First-principles data

Si₃Ge (space group P-4m2) in which Sn replaces 1.04% of the Si atoms (3.8×10²⁰ cm⁻³), ordered alloy, neutral dopant supercell, mm2 site bonded to 2 Si and 2 Ge, cell not relaxed after doping (undoped r2SCAN lattice), no spin-orbit by HSE06 on r2SCAN geometries (remark: not checked against measurements; another form is close in energy, and other methods may prefer it) → number of itinerant carriers in the host bands per dopant 0.00, theoretical eigenvalue gap between occupied and empty bands of the doped system on the k-mesh used 0.879 eV
monoclinic zirconium oxide, pair made of Cl replacing O and F replacing O, charge +1, spin 1/2, on the O site with 3 Zr at a mean 2.09 Å and the O site with 3 Zr at a mean 2.09 Å, about C1 symmetry, nucleus: F with 3 Zr at 2.17 to 2.30 Å, part of the defect, 2.3 Å from the atom with the most spin by DD-PBE0 on HSE06 geometries → isotropic part of the fluorine-19 hyperfine coupling 7.53 MHz, ¹⁹F axial hyperfine parameter (A∥ − a_iso)/2 16.6 MHz, N↑ − N↓ in the atom's Voronoi cell 0.038 electrons
otherwise bare Ge(001)-(2×1), reaction PH* → P* + H* (decomposition of an adsorbed fragment; the group's H moves to a surface Ge atom that is two bonds from its site) bridging the two atoms of one dimer (Ge and Ge), cell cross-section 2.56 nm² parallel to the surface by HSE06-D3(BJ)//r2SCAN+rVV10 (remark: r2SCAN+rVV10 missed its lab check on barriers; other bonds change too; the surface rearranged as it relaxed) → activation barrier 1.32 eV, barrier for the reverse reaction 0.60 eV
H₂O* → OH* + H* on Ru(0001) with 3.1 Me-amd per nm², 1.59 nm² cell, Me-amd: N,N'-dimethylacetamidinate by optB88-vdW//rev-vdW-DF2 (remark: the same calculation in rev-vdW-DF2 missed its lab check on clean surfaces' barriers; any barrier to entering the layer is left out) → ETS − E(gas-phase reactant) -0.02 eV
gas-phase protolysis Ir(EtCp)(CO)2 + CH3OH → Ir(CH3O)(CO)2 + EtCpH, EtCpH: 1-ethylcyclopentadiene by ωB97X-D3(BJ) → ΔS of reaction at 1 bar and 298 K 28.1 J/(mol K), ZPE contribution to the enthalpy of reaction -2.3 kJ/mol
a-In–Ga–Zn–O with cation ratio In:Ga:Zn = 1:3:6, O atom (bonded to 2 Ga and 2 Zn; 3.68 Å from the defect) at interstitial H (charge +1; as a hydroxyl; nearest metals Zn at 2.3 Å, Zn at 2.4 Å, Ga at 2.5 Å, Zn at 2.6 Å and Ga at 2.7 Å) by HSE06 on r2SCAN geometries (remark: such values missed their lab check; a learned potential made the glass) → C_Q (e²qQ/h) of ¹⁷O -3.86 MHz
V_O complex with 2 N replacing 2 neighboring O, near the a-HfO₂/a-In₃GaZn₂O₈ interface, 0.5 Å into the a-In₃GaZn₂O₈ from interface 1 by HSE06 (remark: one site in one model; shallow levels aren't counted; involves a charge at which two N have bonded as N2 or its anion; the defect moves or rebonds away from this site) → stable charge state at the a-In₃GaZn₂O₈ VBM 6 e, q(EF = E_CBM), a-In₃GaZn₂O₈ 5 e
interstitial Ti defect in the near-interface region of model 2 of the SiO₂/Si(001) stack, 1.0 Å into the Si from interface 1, bonded to 3 O + 1 Si at charge +2, bonded to 3 O + 1 Si at charge -1 by HSE06 (remark: one site in one model; this method missed its lab check) → isotropic HFCC (47Ti) of the atom with the largest spin population, charge state +1 11.9 MHz
amorphous In-Ga-Zn oxide (In:Ga:Zn = 2:3:1), O atom (bonded to 1 In, 1 Ga and 1 Zn; 2.70 Å from the defect) at an O vacancy holding one H (charge -1; as H on metal; the missing O was bonded to 2 In and 1 Ga; nearest metals In at 1.6 Å, Ga at 2.4 Å, In at 2.4 Å, Ga at 2.8 Å and Zn at 3.1 Å) by HSE06 on r2SCAN geometries (remark: such values missed their lab check; a learned potential made the glass; metals trap two of the electrons, and in HSE06 such forms are almost never as stable as charge +1) → C_Q (e²qQ/h) of ¹⁷O 5.55 MHz
atomic H adsorbed on Si-terminated tetragonal MoSi2(112) precovered with 7.3 H per nm², 1.65 nm² cell by rev-vdW-DF2 → net Bader charge of the adsorbate -0.32 e, ΔWF on adsorption 0.03 eV, top harmonic vibrational frequency of the adsorbed species 1732 1/cm
amorphous In-Zn oxide (In:Zn = 1:1), O atom (bonded to 2 In and 2 Zn; 3.02 Å from the defect) at an O vacancy with one H 4.2 Å away (charge +1; as H on metal; the missing O was bonded to 3 In and 1 Zn; the metals nearest to the vacant site are In at 2.0 Å, In at 2.3 Å, In at 2.5 Å, Zn at 2.6 Å and Zn at 2.6 Å) by LAK on r2SCAN geometries (remark: such values missed their lab check; a learned potential made the glass) → C_Q (e²qQ/h) of ¹⁷O -2.04 MHz
polar Pca2₁ HfO₂ containing La on 6.25% of cation sites together with compensating O-site vacancies on 1.56% of O sites, ε = -3% (biaxial), (001) film, Hf₃₀La₂O₆₃ SQS supercell, uniform P reversal, oxygen moving across the cation planes via a Pbcm structure by LDA (remark: the same calculation in r2SCAN+rVV10 missed its lab check; real films switch at far lower fields) → intrinsic coercive field from max. dE/dP along the path, forward switching 21.8 MV/cm, intrinsic coercive field from the maximum slope of the switching path, backward 19.8 MV/cm
ferroelectric LiNbO3 [R3c], Rh on Li's site by r2SCAN with HSE06 band edges (remark: such peaks were too low in GaN) → luminescence peak if a centre of charge +3 captures an electron radiatively 2.52 eV
clean MgO(100) slab, C atom (bonded to N and 3 C; one of 2 alike) of intact adsorbed SiH2(NHtBu)2, adsorbate coverage of 0.71 per nm² by PBEsol ΔSCF on r2SCAN+rVV10 geometries (remark: its lab check passed, but had no case like this) → BE(C 1s) relative to E_vac of the surface prior to adsorption (single-line experimental calibration) 290.66 eV
interstitial Ag in amorphous GeSe, charge state +1, EF at midgap, averaged over the lowest-energy site of each cell by r2SCAN (remark: not checked against measurements; a learned potential made the glass) → incorporation energy with respect to bulk Ag 0.15 eV, dissolution energy with respect to a free Ag atom -2.72 eV
OH-terminated α-Al₂O₃(0001) with terminal and bridging OH densities of 5.1 and 5.1 nm⁻², respectively, Cl atom (bonded to Al of the surface; accepting an H bond from O) of reacted SiH2Cl2 (split into ClH3OSi (with OH from the slab, with no bond to the surface) and Cl (on Al)), adsorbate coverage of 0.73 per nm² by PBEsol ΔSCF on r2SCAN+rVV10 geometries (remark: its lab check passed, but had no case like this; other products may be lower) → BE(Cl 2p3/2) relative to E_vac of the surface prior to adsorption (single-line experimental calibration) 204.55 eV
Al4Sb3As [P-43m], interstitial Mg, an ordered alloy, with the pure elements as reservoirs by HSE06 (remark: a lower state may be missing; the guest may have taken a host atom's site; not checked against measurements) → energy of formation for net charge 0 with the electron chemical potential at the VBM 1.15 eV
a-SiCN:H with 21 at.% H (modeled as Si₄₆N₃₂C₂₆H₂₈), reaction Si-N + H2 → Si-H + H-N of one molecule with one Si-N bond, at one 1.84 Å bond picked for a low product, with the attacked Si bonded to 1 N and 3 C, and the leaving N to 3 Si at angles of 84° and 132° to the bond by r2SCAN on r2SCAN+rVV10 geometries (remark: not checked against measurements; the glass is a bond-switching model; this glass's gap and easiest reactions may be those of defects) → energy of the pre-reaction complex relative to the gas-phase molecule and the bare glass 0.03 eV
alpha-bismuth triselenide, Si replacing Se, at the 6c position, 3 × Bi at ⟨d⟩ = 2.85 Å by r2SCAN+rVV10 → nearest-neighbor Si-Se distance (charge state +4) 2.35 Å, displacement of Si from the lattice site in charge state +4 2.21 Å, nearest-neighbor Si-Se distance (charge state 0) 2.38 Å, displacement of Si from the lattice site in charge state 0 0.45 Å, nearest-neighbor Si-Bi distance (charge state -2) 2.77 Å, displacement of Si from the lattice site in charge state -2 0.38 Å
zinc-blende gallium(III) arsenide, Ta replacing Ga, net spin moment: 0 μB for charge +2, 1 μB for charge +1 by HSE06 (remark: such values missed their lab check) → reorganization energy in charge state +2, from the optimized geometry of charge state +1 0.12 eV, Huang–Rhys factor for lattice relaxation after the charge-state change +1 → +2, evaluated in charge state +2 5.2, effective phonon energy ħΩ in charge state +2, along the +2/+1 configuration coordinate 21 meV, reorganization energy in charge state +1, from the optimized geometry of charge state +2 0.12 eV, Huang–Rhys factor for lattice relaxation after the charge-state change +2 → +1, evaluated in charge state +1 5.2, effective phonon energy ħΩ in charge state +1, along the +2/+1 configuration coordinate 22 meV
a-In–Ga–Zn–O with cation ratio In:Ga:Zn = 1:4:1, O atom (bonded to 1 In and 2 Ga; 2.98 Å from the defect) at an O vacancy holding one H (charge +1; as H on metal; the missing O was bonded to 1 In, 1 Ga and 1 Zn; nearest metals Ga at 1.9 Å, In at 2.2 Å, Zn at 2.2 Å, Ga at 3.4 Å and Ga at 3.6 Å) by LAK on r2SCAN geometries (remark: such values missed their lab check; a learned potential made the glass) → C_Q (e²qQ/h) of ¹⁷O 5.03 MHz
O₂ on amorphous Ta₂O₅ with 4.7 OH/nm², adsorbed as the whole molecule, 0.79 per square nanometre by r2SCAN+rVV10 (remark: one small patch, and a learned potential made the glass; the surface is metastable, as it has a lower form) → shortest nonbonded O···Ta distance between adsorbate O and surface Ta 3.65 Å, largest change in oxygen-oxygen bond length on adsorption 0.001 Å
palladium incorporated at one Si lattice site 2.5 Å beneath the Si-terminated (112) surface of WSi₂ (tetragonal) by rev-vdW-DF2 → height of the palladium atom over the uppermost atoms of the pristine surface -2.36 Å, off-site relaxation distance of palladium 0.20 Å, shortest d(Pd–Si) 2.42 Å, shortest d(Pd–W) 2.69 Å, partial charge on Pd from Bader analysis -0.72 e, maximum displacement of the host atoms 0.52 Å
galena (lead sulphide), Ru replacing Pb by G0W0@r2SCAN + r2SCAN+rVV10 relaxation energies (remark: spin-orbit coupling matters here, and is left out; less sure for a partly filled d or f shell; not converged with the cell's size; not checked against measurements) → transition level ε(+1/0) measured from the VBM 0.80 eV
cleavage of the B–N bond between B(NH₂)₂ and NHB(NH₂)₂ by HF₂⁻ (aq), cluster model of BN, associative attack at 1 molar etchant, with 3 more water molecules included explicitly by ωB97M-V/C-PCM//B3LYP-D4 (remark: this method missed its lab check; in ωB97M-V/SMD it lies below a neighboring minimum, so is no barrier from that side) → Gibbs free energy of the second transition state (H transfer) relative to the separated reactants at 25 °C 66.7 kJ/mol, ΔG(separated reactants → H-transfer TS3) at 25 °C 69.4 kJ/mol
TiAl (titanium aluminide) [P4/mmm, no. 123], L1_0 phase, triaxial tension with equal principal stresses by r2SCAN (remark: run without spin, though a magnetic state lies lower at the highest stress) → minimum Christoffel stiffness over all directions and polarisations (14% mean linear strain) 19.9 GPa
GeS₂ glass, one Xe atom, lowest-energy solute site in one amorphous cell, centred 3.34 Å from the nearest atom of the solute-free host, minimum solute–host separation r(Xe–S) = 3.51 Å by rev-vdW-DF2 on r2SCAN+rVV10 geometries (remark: not checked against measurements; a learned potential made the glass) → E_sol (vs. free gas, < 0 if bound) -0.15 eV
C (carbon) [Fd-3m, no. 227], pair made of a substitutional Al dopant and a substitutional S dopant, charge -1, atom: Al with 3 C at 1.74 to 1.75 Å and 1 S at 1.99 Å, part of the defect by PBEsol ΔSCF on r2SCAN geometries (remark: such values missed their lab check, which had only other elements; one k-point can split like atoms by about 0.3 eV) → Al 2p core-level binding energy shift relative to substitutional Al on the C site in charge state -1 0.61 eV
outward hopping of C at the Al termination of Al₃Ta(110), 1.4 C atoms/nm², from the lowest-energy site at a depth of 2.15–5 Å to the lowest-energy site within 2.15 Å below the surface by r2SCAN+rVV10 + harmonic transition-state theory on rescaled rev-vdW-DF2 geometries and vibrations (remark: not checked against measurements; a whole plane shifted sideways, so it may depend on the slab's size; a lower route may have been missed) → lg(k/s⁻¹) at 200 °C -11.3, lg(k/s⁻¹) at 300 °C -7.0, lg(k/s⁻¹) at 400 °C -4.0
amorphous In-Zn mixed oxide with a molar In-to-Zn ratio of 5:1, In atom (bonded to 6 O; 3.73 Å from the defect) at interstitial H (charge -1; as H on metal; nearest metals In at 1.8 Å, In at 1.9 Å, In at 2.1 Å, Zn at 3.1 Å and In at 3.4 Å) by r2SCAN (remark: such values missed their lab check, which had only other elements; a learned potential made the glass; the structure isn't a minimum in HSE06; usually not the lowest form at this charge; the sign means little, as η is near 1) → C_Q(¹¹⁵In) 161 MHz, EFG asymmetry parameter η 0.94
a-InGaZnO₄ (6.9 OH/nm²), reaction OH* + MeOH → OMe* + H2O (surface group's replacement), calculated in a cell of 1.16 square nanometers by transition-state theory on r2SCAN+rVV10 (remark: not checked against measurements; one patch of a glass that a learned potential made; the barrier may be largely the molecule's release from another site; the products lie above the transition state) → decadic logarithm of the rate of passage over the barrier (s⁻¹ per empty site) starting from gas at 1 Torr and 200 °C 4.4, decadic logarithm of the rate of passage over the barrier (s⁻¹ per empty site) starting from gas at 1 Torr and 300 °C 3.6, decadic logarithm of the rate of passage over the barrier (s⁻¹ per empty site) starting from gas at 1 Torr and 400 °C 3.1, common logarithm of the rate coefficient in s⁻¹ for reaction from the adsorbed state at T = 100 °C 3.8, common logarithm of the rate coefficient in s⁻¹ for reaction from the adsorbed state at T = 200 °C 5.4, common logarithm of the rate coefficient in s⁻¹ for reaction from the adsorbed state at T = 300 °C 6.5
BCl3 adsorbed on α-quartz SiO2(10-10) with 7.6 vicinal silanols per nm², coverage 0.76 per nm², intact by RPBE-D3//r2SCAN+rVV10 (remark: the same calculation in r2SCAN+rVV10 missed its lab check) → Ead (negative values indicate attraction to the surface) -0.37 eV